Crystal  System  Theory  Remark  Unit-cell edge length a [Å]  Cell length b [Å]  c-axis lattice parameter [Å]
polar orthorhombic (Pca21) ZrO2 with Al on 6.25% of the cation sites, Ce on 3.12% of the cation sites and compensating vacancies on 1.56% of the O sites  stress-free, one quasi-random Zr29Al2CeO63 cell  DFT (PBEsol)  not checked against measurements  5.250  5.047  5.059